First-principles data

bare Cu(111) surface versus a methylated amorphous SiO2 surface used to model SiOCH, with 2.8 Si-CH3 and 1.4 OH per nm², initial uptake of bis(ethylcyclopentadienyl)ruthenium after the inhibitor benzenethiol (100 Pa; a layer with a one-molecule gap in each cell wherever it stays), 10 Pa precursor partial pressure by transition-state theory on rev-vdW-DF2//r2SCAN+rVV10 (no better than guessing on published processes) (remark: this method missed its lab check on sticking probabilities; first steps on ideal surfaces, not a film's selectivity; one patch of a glass that a learned potential made; the limits are for a further step that takes 1 s or no time; the slab may have a lower form; this approach missed its lab check on selectivity; uptake on Cu(111) may be too high; uptake on SiOCH may be too high) => lower limit of log10 of the uptake rate on Cu(111) over that on SiOCH (150 °C) -13.2, upper limit of log10 of the uptake rate on Cu(111) over that on SiOCH (150 °C) -10.2
a-SiCN:H (39 at.% H, Si36N22C28H54), reaction Si-C + H2 → Si-H + H-C of one molecule with one Si-C bond, lowest identified by screening such bonds by r2SCAN+rVV10 (remark: this method missed its lab check on reaction energies; the glass is a bond-switching model) => reaction energy (from the free gas and the empty glass, negative if favourable) -1.13 eV
pristine RuAl(110), C atom (in C4O4W; bonded to O and W, and to Ru of the surface) of reacted W(CO)6 (split into C4O4W (on Al and Ru) and 2 × CO (on Ru)), areal coverage of 1.00 per square nanometer by r2SCAN on r2SCAN+rVV10 geometries (remark: other products may be lower) => Bader charge of C (ground state) 0.49 e, Bader charge of C (with the core hole, counting its charge) -0.18 e, adsorbate's gain of Bader electrons with the core hole (which overstates the charge transfer) 1.05
bare Ru(0001), band of the symmetric Si-C stretch of CH3 bonded to Ru and Si (mixed with the skeletal bend at Ru bonded to C, 9 Ru and Si; one mode per cell) at the reacting site before the step Cl* + SiMe3* → SiMe3Cl (earlier: SiMe3Cl dissociates at its bond to Cl), 1.0 nm² cell by r2SCAN+rVV10 (remark: such values missed their lab check in r2SCAN+rVV10) => harmonic wavenumber 577 cm-1, harmonic wavenumber with D in place of H 539 cm-1
fluorine incorporated in place of oxygen in an amorphous oxide of In, Ga and Zn in the atomic ratio 3:1:1, where the host O had one 1.91 Å bond to Zn and two bonds to In of 2.02 and 2.03 Å by HISS (remark: a learned potential made the glass; not checked against measurements; one site in one model; the ion has left its site, so it's more like an interstitial near a neutral vacancy; includes a lasting rearrangement of the glass) => transition level below conduction band (+1/-1) -1.00 eV
the gas-phase ligand exchange Ru(CH3)Cp(CO)2 + BH3 → RuHCp(CO)2 + BH2CH3 by transition-state theory with Eckart tunneling on PW6B95-D3(BJ)//ωB97X-D3(BJ) (remark: not checked against measurements) => log10 of the rate constant in cm³ molecule⁻¹ s⁻¹ (100 °C, high-pressure limit) -23.7, log10 of the rate constant in cm³ molecule⁻¹ s⁻¹ (200 °C, high-pressure limit) -21.5, log10 of the rate constant in cm³ molecule⁻¹ s⁻¹ (300 °C, high-pressure limit) -20.1, log10 of the rate constant in cm³ molecule⁻¹ s⁻¹ (400 °C, high-pressure limit) -19.0
hydroxylated MgO(111), with 13.1 bridging OH per nm², loss peak (mostly the O-H stretch of OH bonded to three Mg) in the infrared difference spectrum (after less before, reacting groups only, field normal to the surface, 20 cm-1 line width) of the step O-H* + MoO2Cl2 → O-MoO2Cl* + HCl, 0.9 nm² supercell by r2SCAN+rVV10 (remark: such values missed their lab check in r2SCAN+rVV10; the product may have lower forms) => harmonic wavenumber 3903 cm-1
CH3C on the Si/Ti-terminated C54 TiSi2(131) surface (a < b < c setting) by rev-vdW-DF2 (remark: this method missed its lab check) => formation energy (against CH4(g) and H2(g)) 1.32 eV